Calculated properties

We ran HSE06@PBE on monoclinic GaAl2P2N (Cm) and found that its calculated minimum direct band gap is 1.205 eV.

When alpha-MgH2 (P42/mnm) is calculated with WC, the calculated minimum direct band gap is 4.461 eV.